According to r2SCAN+rVV10 with HSE06 band edges, the CoAl(110)–sinoite-type Si₂N₂O(110) interface has a barrier height Φ_Bn of 4.15 eV.
At the r2SCAN+rVV10 with HSE06 band edges level, the I4₁md NbAs(103)/R3̄m SrCN₂(011̄2) interface (remark: this method failed a lab check: a barrier's change between two metals on one substrate) shows a barrier height Φ_Bn of 2.20 eV and a barrier height Φ_Bp of 2.21 eV.